Calculated properties

Within HSE06 on r2SCAN geometries, cubic SiC (3C, F-43m) with 3.12% of the carbon atoms replaced by arsenic (1.5×10²¹ cm⁻³) (neutral dopants in a periodic supercell, undoped r2SCAN lattice parameters, without SOC) (remark: this method missed its lab check) is found to have a calculated change in Eg on adding as many electrons to the undoped host in jellium of -0.052 eV, an optical effective mass of the undoped host with the same number of electrons added in a jellium background of 0.358 m0 and an unscreened plasma frequency of the undoped host with the same number of electrons in a jellium background of 2.41 eV.

gallium-doped silicon (Fd-3m) with a substitutional dopant concentration of 2.3×10²⁰ cm⁻³ (0.463 at.%) (neutral dopants in a periodic supercell, undoped r2SCAN lattice parameters, without SOC) was studied in r2SCAN meta-GGA (remark: the same calculation in HSE06 missed its lab check), where its calculated band gap change of the undoped host at the same hole concentration in a jellium background equals 0.005 eV, its hole optical effective mass (undoped host, same hole concentration, jellium background) equals 0.333 m0 and its unscreened intraband plasma energy ħω_p of the undoped host cell charged with an equal number of holes in jellium equals 0.975 eV.

InGaZnO4 (R3m) with Hf on 25% of the In sites (3.1×10²¹ cm⁻³) (crystal with Ga and Zn in separate layers, periodic array of neutral dopants, at the undoped r2SCAN lattice, no spin-orbit coupling) was studied in r2SCAN meta-GGA (remark: the same calculation in HSE06 missed its lab check), where its calculated change in Eg on adding as many electrons to the undoped host in jellium equals -0.003 eV, its shift of the absorption edge to higher energy in the dopant-free host with the same number of extra electrons in jellium equals 1.999 eV, its optical effective mass of the undoped host with the same number of electrons added in a jellium background equals 0.656 m0 and its unscreened plasma frequency of the undoped host with the same number of electrons in a jellium background equals 2.54 eV.

the 2H polytype of MoS2 (P63/mmc) with vanadium replacing 12.5% of the molybdenum (2.3×10²¹ dopant atoms per cm³) (neutral dopants periodically arranged in the layered bulk, cell fixed to the undoped r2SCAN+rVV10 one, spin-orbit interaction omitted) was studied in r2SCAN on r2SCAN+rVV10 geometries (remark: the same calculation in HSE06 missed its lab check), where its calculated band gap change of the undoped host at the same hole concentration in a jellium background equals 0.022 eV, its hole optical effective mass (undoped host, same hole concentration, jellium background) equals 0.977 m0 and its unscreened intraband plasma energy ħω_p of the undoped host cell charged with an equal number of holes in jellium equals 1.80 eV.

Within TASK on r2SCAN geometries, ZnO (P63mc) with In on 2.08% of the Zn sites (8.8×10²⁰ cm⁻³) (periodic array of neutral dopants, at the undoped r2SCAN lattice, no spin-orbit coupling) (remark: the same calculation in HSE06 missed its lab check) is found to have a calculated change in Eg on adding as many electrons to the undoped host in jellium of -0.045 eV, a shift of the absorption edge to higher energy in the dopant-free host with the same number of extra electrons in jellium of 1.059 eV, an optical effective mass of the undoped host with the same number of electrons added in a jellium background of 0.431 m0 and an unscreened plasma frequency of the undoped host with the same number of electrons in a jellium background of 1.68 eV.

Within HSE06 on r2SCAN geometries, GaN:Si (P63mc, [Si] = 2.7×10²¹ cm⁻³, 6.25% of Ga sites) (neutral dopants in a periodic supercell, undoped r2SCAN lattice parameters, without SOC) (remark: this method missed its lab check) is found to have a calculated change in Eg on adding as many electrons to the undoped host in jellium of -0.260 eV, a shift of the absorption edge to higher energy in the dopant-free host with the same number of extra electrons in jellium of 2.071 eV, an optical effective mass of the undoped host with the same number of electrons added in a jellium background of 0.590 m0 and an unscreened plasma frequency of the undoped host with the same number of electrons in a jellium background of 2.53 eV.

Within LAK on r2SCAN+rVV10 geometries, 2H-MoS2 (P63/mmc) with Re on 12.5% of the Mo sites (2.3×10²¹ cm⁻³) (bulk layered crystal, periodic array of neutral dopants, at the undoped r2SCAN+rVV10 lattice, no spin-orbit coupling) (remark: the same calculation in HSE06 missed its lab check) is found to have a calculated change in Eg on adding as many electrons to the undoped host in jellium of -0.004 eV.

SiGe (F-43m) with Bi on 1.56% of the Si sites (3.7×10²⁰ cm⁻³) (ordered alloy, periodic array of neutral dopants, at the undoped r2SCAN lattice, no spin-orbit coupling) was studied in TASK on r2SCAN geometries (remark: the same calculation in HSE06 missed its lab check), where its calculated change in Eg on adding as many electrons to the undoped host in jellium equals -0.013 eV, its optical effective mass of the undoped host with the same number of electrons added in a jellium background equals 0.322 m0 and its unscreened plasma frequency of the undoped host with the same number of electrons in a jellium background equals 1.25 eV.